Simulation summary

Fe5Co in P-3m1 by PBEsol+SOC → electronic density of states near the Fermi level (within about 0.2 eV) 0.823 states/eV per atom, largest single-site spin moment (m_max) 2.450 μ_B, maximum absolute local orbital moment 0.074 μ_B
Ba2ScO4 in I4/mmm, (001) surface, 6.6 Å film by r2SCAN+rVV10 → electronic density of states near the Fermi level (within about 0.2 eV) 1.303 states/eV per atom
ordered Hf0.5Zr0.5S0.25Se1.75 in P3m1, neutral S vacancy (VS), 48-atom host supercell by TM (remark: doubtful: the moment doesn't fit the electron count, so bands are partly filled on this k-mesh) → total magnetic moment per cell 1.114 μ_B, largest single-site spin moment (m_max) 0.125 μ_B
Co3Zn in P4/mmm by PET-OMat-S (machine-learned potential) → C44 120.0 GPa, Poisson's ratio from the Hill-averaged bulk and shear moduli 0.306, longitudinal sound velocity v_l (polycrystalline) 5.353 km s⁻¹, polycrystalline transverse sound velocity 2.828 km s⁻¹, Debye characteristic temperature from elastic data 417.2 K